{"compound": "first transition state in the aqueous oxidation of the Si-Ge bond of Si(GeH3)2F-GeH3 (a cluster model of SiGe) by peracetic acid", "system": "3 further explicit waters, etchant at 1 mol/L, multistep oxidation; at this point: Si-O forms and H transfer", "method": "B3LYP-D4/C-PCM", "Si-Ge distance (bond to the leaving group) [Å]": 2.397, "magnitude of the imaginary frequency [cm-1]": 84, "Si-O distance (forming bond) [Å]": 2.102, "angle between the forming bond and the bond to the leaving group [degrees]": 89}
{"compound": "intermediate in the aqueous oxidation of the Si-Ge bond of SiH(GeH3)F-GeH3 (a cluster model of SiGe) by peracetic acid", "system": "3 further explicit waters, etchant at 1 mol/L, multistep oxidation; at this point: adduct", "method": "B3LYP-D4/C-PCM", "Si-Ge distance (bond to the leaving group) [Å]": 2.406, "Si-O distance (new bond) [Å]": 2.001, "angle between the new bond and the bond to the leaving group [degrees]": 83}
{"compound": "aqueous SiH-Ge at a corner of a ten-atom cage cut from silicon and capped with H, as on a (111) face, with Si elsewhere", "system": "before any attack on the bond shown by the dash", "method": "B3LYP-D4/C-PCM", "Si-Ge distance (bond to the leaving group) [Å]": 2.396}
{"compound": "intermediate 1 in the scission of the Si-Ge bond of SiGe (cluster model SiH₂(OH)-GeH₃) by the OH⁻ anion in an aqueous medium", "system": "3 further explicit waters, etchant at 1 mol/L, associative path; at this point: adduct", "method": "B3LYP-D4/C-PCM", "Si-Ge distance (bond to the leaving group) [Å]": 2.574}
{"compound": "first transition state in the aqueous oxidation of the Si-Ge bond of Si(GeH3)(OH)2-GeH3 (a cluster model of SiGe) by H2O2 with HF", "system": "3 further explicit waters, etchant at 1 mol/L, its parts already together, multistep oxidation; at this point: Si-O forms and 3 H transfers", "method": "B3LYP-D4/C-PCM", "Si-Ge distance (bond to the leaving group) [Å]": 2.394, "magnitude of the imaginary frequency [cm-1]": 120, "Si-O distance (forming bond) [Å]": 2.148, "angle between the forming bond and the bond to the leaving group [degrees]": 86}
{"compound": "the second intermediate in the aqueous cleavage of the Si-Ge bond of SiH2(OH)-GeH3 (a cluster model of SiGe) by HF2⁻", "system": "3 further explicit waters, etchant at 1 mol/L, associative path; at this point: with the bond broken and a new group on the center", "method": "B3LYP-D4/C-PCM", "Si-Ge distance (bond to the leaving group) [Å]": 4.122, "Si-F distance (new bond) [Å]": 1.632, "angle between the new bond and the bond to the leaving group [degrees]": 170}
{"compound": "second transition state in the aqueous oxidation of the Si-Ge bond of SiH2(OH)-GeH3 (a cluster model of SiGe) by HO2⁻", "system": "3 further explicit waters, etchant at 1 mol/L, multistep oxidation; at this point: Ge-O forms, Si-Ge breaks, O-O breaks and H transfer", "method": "B3LYP-D4/C-PCM", "Si-Ge distance (bond to the leaving group) [Å]": 2.574, "magnitude of the imaginary frequency [cm-1]": 389}
{"compound": "transition state 1 in the aqueous-phase Si–Ge scission of the SiGe model cluster Si(SiH₃)₂(OH)-GeH₃ by HF", "system": "3 further explicit waters, etchant at 1 mol/L, associative path; at this point: Si-F forms and 2 H transfers", "method": "B3LYP-D4/C-PCM", "Si-Ge distance (bond to the leaving group) [Å]": 2.518, "magnitude of the imaginary frequency [cm-1]": 266, "Si-F distance (forming bond) [Å]": 1.901, "angle between the forming bond and the bond to the leaving group [degrees]": 174}
{"compound": "the second transition state in the aqueous cleavage of the Si-Ge bond of SiH(GeH3)F-GeH3 (a cluster model of SiGe) by F⁻", "system": "3 further explicit waters, etchant at 1 mol/L, associative path; at this point: Si-Ge breaks", "method": "B3LYP-D4/C-PCM", "Si-Ge distance (bond to the leaving group) [Å]": 3.476, "magnitude of the imaginary frequency [cm-1]": 33}
{"compound": "2nd intermediate in Si-Ge cleavage with OH⁻(aq) as the etching species and the Si(GeH₃)F₂-GeH₃ cluster standing in for SiGe", "system": "3 further explicit waters, etchant at 1 mol/L, associative path; at this point: with the bond broken and a new group on the center", "method": "B3LYP-D4/C-PCM", "Si-Ge distance (bond to the leaving group) [Å]": 4.742, "Si-O distance (new bond) [Å]": 1.609, "angle between the new bond and the bond to the leaving group [degrees]": 84}
{"compound": "second intermediate in the aqueous cleavage of the Si-Ge bond of SiH(OH)2-GeH3 (a cluster model of SiGe) by water", "system": "3 further explicit waters, in pure water, associative path; at this point: with the bond broken and a new group on the center", "method": "B3LYP-D4/C-PCM", "Si-Ge distance (bond to the leaving group) [Å]": 4.153}
{"compound": "the fourth transition state in the aqueous cleavage of the Si-Ge bond of SiH(GeH3)2-GeH3 (a cluster model of SiGe) by HF2⁻", "system": "3 further explicit waters, etchant at 1 mol/L, associative path; at this point: 2 H transfers", "method": "B3LYP-D4/C-PCM", "Si-Ge distance (bond to the leaving group) [Å]": 6.194, "magnitude of the imaginary frequency [cm-1]": 93}
{"compound": "intermediate 1 in the scission of the Si-Ge bond of SiGe (cluster model Si(GeH₃)(OH)₂-GeH₃) by the HF₂⁻ anion in an aqueous medium", "system": "no further explicit waters, etchant at 1 mol/L, associative path; at this point: adduct", "method": "B3LYP-D4/C-PCM", "Si-Ge distance (bond to the leaving group) [Å]": 2.407, "Si-F distance (new bond) [Å]": 1.782, "angle between the new bond and the bond to the leaving group [degrees]": 89}
{"compound": "second transition state in the aqueous cleavage of the Si-Ge bond of Si(OSiH3)2(GeH3)-GeH3 (a cluster model of SiGe under its native oxide) by HF", "system": "3 further explicit waters, etchant at 1 mol/L, associative path; at this point: Si-Ge breaks", "method": "B3LYP-D4/C-PCM", "Si-Ge distance (bond to the leaving group) [Å]": 2.730, "magnitude of the imaginary frequency [cm-1]": 69}
{"compound": "SiGe model cluster Si(GeH₃)₂(OH)-GeH₃ at the third transition state of its silicon–germanium bond cleavage by HF in aqueous medium", "system": "3 further explicit waters, etchant at 1 mol/L, associative path; at this point: 2 H transfers", "method": "B3LYP-D4/C-PCM", "Si-Ge distance (bond to the leaving group) [Å]": 4.176, "magnitude of the imaginary frequency [cm-1]": 1121}
{"compound": "the first transition state in the aqueous cleavage of the Si-Ge bond of SiH(OH)2-GeH3 (a cluster model of SiGe) by HF2⁻", "system": "3 further explicit waters, etchant at 1 mol/L, associative path; at this point: Si-F forms", "method": "B3LYP-D4/C-PCM", "Si-Ge distance (bond to the leaving group) [Å]": 2.387, "magnitude of the imaginary frequency [cm-1]": 83, "Si-F distance (forming bond) [Å]": 2.311, "angle between the forming bond and the bond to the leaving group [degrees]": 78}